Lu2TlF7 (Cmmm), (100) surface, 3.4 Å film / r2SCAN meta-GGA / E_vac − E_VBM: 8.69 eV